{"formula": "rhombohedral I2Pb2Se", "sg": "R-3m", "xc": "r²SCAN+rVV10", "main component Vzz of the EFG tensor at Pb [×10²¹ V/m²]": 0.61, "lead electric field gradient (EFG) asymmetry parameter": 0.00, "main component Vzz of the EFG tensor at Se [×10²¹ V/m²]": -1.96, "selenium electric field gradient (EFG) asymmetry parameter": 0.00, "main component Vzz of the EFG tensor at I [×10²¹ V/m²]": 4.91, "iodine electric field gradient (EFG) asymmetry parameter": 0.00}
{"formula": "monoclinic CoRhSc4", "sg": "C2/c", "xc": "DFT-r2SCAN", "main component Vzz of the EFG tensor at Co [×10²¹ V/m²]": -2.98, "cobalt electric field gradient (EFG) asymmetry parameter": 0.11, "magnitude of the Co quadrupole coupling constant [MHz]": 30.3, "maximum cobalt nuclear quadrupole resonance (NQR) frequency [MHz]": 6.48, "main component Vzz of the EFG tensor at Rh [×10²¹ V/m²]": 6.97, "rhodium electric field gradient (EFG) asymmetry parameter": 0.56}
{"formula": "SrSnS2", "sg": "P4/mmm", "xc": "r²SCAN+rVV10", "main component Vzz of the EFG tensor at Sr [×10²¹ V/m²]": 0.31, "strontium electric field gradient (EFG) asymmetry parameter": 0.00, "magnitude of the Sr quadrupole coupling constant [MHz]": 2.30, "maximum strontium nuclear quadrupole resonance (NQR) frequency [MHz]": 0.384, "main component Vzz of the EFG tensor at Sn [×10²¹ V/m²]": -0.23, "tin electric field gradient (EFG) asymmetry parameter": 0.00}
{"formula": "YbPdGa2", "sg": "Cmcm", "xc": "DFT-r2SCAN", "main component Vzz of the EFG tensor at Pd [×10²¹ V/m²]": -5.70, "palladium electric field gradient (EFG) asymmetry parameter": 0.58, "magnitude of the Pd quadrupole coupling constant [MHz]": 91.0, "maximum palladium nuclear quadrupole resonance (NQR) frequency [MHz]": 25.8, "main component Vzz of the EFG tensor at Ga [×10²¹ V/m²]": 4.35, "gallium electric field gradient (EFG) asymmetry parameter": 0.44}
{"formula": "monoclinic BeH4LiRb", "sg": "P2_1/m", "xc": "DFT-r2SCAN", "main component Vzz of the EFG tensor at Rb [×10²¹ V/m²]": 2.93, "rubidium electric field gradient (EFG) asymmetry parameter": 0.46, "magnitude of the Rb quadrupole coupling constant [MHz]": 9.46, "maximum rubidium nuclear quadrupole resonance (NQR) frequency [MHz]": 4.90, "main component Vzz of the EFG tensor at Li [×10²¹ V/m²]": -0.093, "lithium electric field gradient (EFG) asymmetry parameter": 0.60}
{"formula": "monoclinic O6RhSr2Te", "sg": "C2/m", "xc": "DFT-r2SCAN", "main component Vzz of the EFG tensor at Te [×10²¹ V/m²]": -12.4, "tellurium electric field gradient (EFG) asymmetry parameter": 0.17}
{"formula": "monoclinic At6Li5Na", "sg": "C2/m", "xc": "r²SCAN+rVV10", "main component Vzz of the EFG tensor at Na [×10²¹ V/m²]": 0.054, "sodium electric field gradient (EFG) asymmetry parameter": 0.40, "magnitude of the Na quadrupole coupling constant [MHz]": 0.135, "maximum sodium nuclear quadrupole resonance (NQR) frequency [MHz]": 0.070}
{"formula": "CaIrO3", "sg": "R-3c", "xc": "DFT-r2SCAN", "main component Vzz of the EFG tensor at Ca [×10²¹ V/m²]": 4.42, "calcium electric field gradient (EFG) asymmetry parameter": 0.00, "magnitude of the Ca quadrupole coupling constant [MHz]": 4.36, "maximum calcium nuclear quadrupole resonance (NQR) frequency [MHz]": 0.934, "main component Vzz of the EFG tensor at O [×10²¹ V/m²]": 12.0, "oxygen electric field gradient (EFG) asymmetry parameter": 0.08}